First-principles data

Compound, Case, Functional, Remark, Initial-state O 1s core-level binding energy shift relative to the O average in the defect-free film [eV], Change in the atom's initial-state O 1s binding energy on introducing the defect [eV]
"In-Ga-Zn oxide (amorphous, 2:1:3 metal atomic ratio)", "O atom (bonded to 2 In and 2 Zn; 4.00 Å from the defect) at an O vacancy with one H 2.6 Å away (charge -1; as H on metal; the missing O was bonded to 3 In and 1 Zn; the metals nearest to the vacant site are In at 1.8 Å, Zn at 2.3 Å, In at 2.3 Å, In at 2.6 Å and Zn at 2.8 Å)", r²SCAN, "not checked against measurements; a learned potential made the glass; it may ionize in a larger cell; metals trap two of the electrons, and in HSE06 such forms are almost never as stable as charge +1; without the cell's charged background, about 0.2 eV higher per unit of positive charge; with the core hole its sign may differ", -0.29, 0.03
a-InZnO (In:Zn = 1:2), "O atom (bonded to 1 In and 3 Zn; 3.60 Å from the defect) at an O vacancy with one H 4.2 Å away (charge -1; as H on metal; the missing O was bonded to 2 In and 2 Zn; the metals nearest to the vacant site are In at 1.6 Å, Zn at 2.0 Å, Zn at 2.5 Å, In at 3.1 Å and Zn at 3.3 Å)", r²SCAN, "not checked against measurements; a learned potential made the glass; it may ionize in a larger cell; metals trap two of the electrons, and in HSE06 such forms are almost never as stable as charge +1; without the cell's charged background, about 0.2 eV higher per unit of positive charge; with the core hole its sign may differ", -0.35, -0.19
a-InGaO (In:Ga = 1:5), "O atom (bonded to 3 Ga; 3.21 Å from the defect) at an O vacancy with two H 4.2 and 7.2 Å away (charge +2; as one H on metal and a hydroxyl; the missing O was bonded to 3 Ga; the metals nearest to the vacant site are Ga at 1.9 Å, Ga at 2.2 Å, Ga at 2.3 Å, Ga at 3.0 Å and Ga at 3.0 Å)", r²SCAN, "not checked against measurements; a learned potential made the glass; without the cell's charged background, about 0.2 eV higher per unit of positive charge; with the core hole its sign may differ", 0.01, 0.03
a-InGaO (In:Ga = 1:2), "O atom (bonded to 1 In and 2 Ga; 3.00 Å from the defect) at an O vacancy (charge 0; the missing O was bonded to 2 In and 1 Ga; nearest metals In at 1.8 Å, Ga at 1.8 Å, In at 2.5 Å, Ga at 3.6 Å and Ga at 3.6 Å)", r²SCAN, not checked against measurements; a learned potential made the glass; with the core hole its sign may differ, -0.05, 0.26
amorphous InGaZnO4 generated with a cooling rate of 3 K/ps, "O atom (bonded to 2 In and 1 Zn; 3.49 Å from the defect) at an O vacancy with one H 3.4 Å away (charge -1; as H on metal; the missing O was bonded to 2 Ga and 2 Zn; the metals nearest to the vacant site are Zn at 1.3 Å, Zn at 1.6 Å, Ga at 2.3 Å, In at 2.8 Å and Ga at 3.2 Å)", r²SCAN, "not checked against measurements; a learned potential made the glass; it may ionize in a larger cell; metals trap two of the electrons, and in HSE06 such forms are almost never as stable as charge +1; without the cell's charged background, about 0.2 eV higher per unit of positive charge; with the core hole its sign may differ", -0.19, -0.22
amorphous In-Ga-Zn oxide (In:Ga:Zn = 3:2:1), "O atom (bonded to 3 In and 1 Ga; 3.41 Å from the defect) at an O vacancy holding one H (charge +1; as H on metal; the missing O was bonded to 3 In; nearest metals In at 2.0 Å, In at 2.5 Å, In at 3.2 Å, In at 3.3 Å and Ga at 3.5 Å)", r²SCAN, "not checked against measurements; a learned potential made the glass; without the cell's charged background, about 0.2 eV higher per unit of positive charge; with the core hole its sign may differ", 0.12, 0.02
amorphous Ga-Zn oxide (Ga:Zn = 5:1), "O atom (bonded to 3 Ga; 2.81 Å from the defect) at interstitial H (charge -1; as H on metal; nearest metals Ga at 1.6 Å, Ga at 1.6 Å, Ga at 2.9 Å, Ga at 3.0 Å and Ga at 3.3 Å)", r²SCAN, "not checked against measurements; a learned potential made the glass; usually not the lowest form at this charge; without the cell's charged background, about 0.2 eV higher per unit of positive charge; with the core hole its sign may differ", 0.52, -0.14
"In-Ga-Zn oxide (amorphous, 1:3:6 metal atomic ratio)", "O atom (bonded to 2 Ga and 1 Zn; 3.29 Å from the defect) at interstitial H (charge -1; as H on metal; nearest metals Ga at 1.6 Å, Ga at 2.0 Å, Ga at 2.9 Å, In at 3.0 Å and Zn at 3.3 Å)", r²SCAN, "not checked against measurements; a learned potential made the glass; usually not the lowest form at this charge; without the cell's charged background, about 0.2 eV higher per unit of positive charge; with the core hole its sign may differ", 0.02, 0.08
amorphous In-Ga-Zn oxide (In:Ga:Zn = 1:4:1), "O atom (bonded to 3 Ga; 2.53 Å from the defect) at interstitial H (charge -1; as H on metal; nearest metals Zn at 1.6 Å, Ga at 1.8 Å, Ga at 2.4 Å, Ga at 2.8 Å and Ga at 2.9 Å)", r²SCAN, "not checked against measurements; a learned potential made the glass; usually not the lowest form at this charge; includes a lasting rearrangement of the glass; without the cell's charged background, about 0.2 eV higher per unit of positive charge; with the core hole its sign may differ", 0.03, -0.28
amorphous In-Ga-Zn oxide (In:Ga:Zn = 10:1:1), "O atom (bonded to 2 In and 1 Zn; 3.76 Å from the defect) at an O vacancy (charge 0; the missing O was bonded to 2 In and 1 Ga; nearest metals Ga at 1.5 Å, In at 1.6 Å, In at 2.3 Å, In at 3.2 Å and In at 3.5 Å)", r²SCAN, not checked against measurements; a learned potential made the glass; with the core hole its sign may differ, -0.59, 0.07
a-GaZnO (Ga:Zn = 1:1), "O atom (bonded to 1 Ga and 2 Zn; 3.85 Å from the defect) at an O vacancy holding two H (charge +2; as one H on metal and a hydroxyl; the missing O was bonded to 2 Ga and 1 Zn; nearest metals Zn at 1.7 Å, Ga at 1.8 Å, Ga at 3.0 Å, Ga at 3.1 Å and Ga at 3.6 Å)", r²SCAN, "not checked against measurements; a learned potential made the glass; includes a lasting rearrangement of the glass; without the cell's charged background, about 0.2 eV higher per unit of positive charge; with the core hole its sign may differ", -0.40, 0.19
"In-Ga-Zn oxide (amorphous, 2:3:1 metal atomic ratio)", "O atom (bonded to 1 In, 1 Ga and 1 Zn; 2.18 Å from the defect) at interstitial H (charge +1; as a hydroxyl; nearest metals Zn at 2.5 Å, In at 2.7 Å, Zn at 2.7 Å, In at 2.8 Å and Ga at 3.1 Å)", r²SCAN, "not checked against measurements; a learned potential made the glass; includes a lasting rearrangement of the glass; without the cell's charged background, about 0.2 eV higher per unit of positive charge; with the core hole its sign may differ", -0.08, 0.15